Simulation summary

formula  space group  case  theory  remark  result
Co4Ni15OsPt20  I4/m  (121) surface, slab: large  r2SCAN  -  adsorption energy of N by r2SCAN -0.59 eV; adsorption energy of O by r2SCAN 0.04 eV; adsorption energy of N less that of O by r2SCAN -0.63 eV
Ta5N6  P63/mcm  -  r2SCAN  −1.90 eV on another face  adsorption energy of N by r2SCAN -1.37 eV
LaNiZn(101) slab  Pnma  -  r2SCAN  -  adsorption energy of N by r2SCAN -1.37 eV
Mn3FeOs4(112) slab  P4/mmm  slab: large  r2SCAN  -  adsorption energy of N by r2SCAN -1.37 eV; adsorption energy of O by r2SCAN -0.89 eV; adsorption energy of N less that of O by r2SCAN -0.48 eV